Simulation summary

## 20 µm thick 3C-C layer with a doping concentration of 4 × 10¹⁵ cm⁻³
Band-to-band tunnelling model with HSE06 gap and PBE momentum matrix elements results
remark: an upper limit
log10 of the tunneling current density at breakdown: -20 A/cm²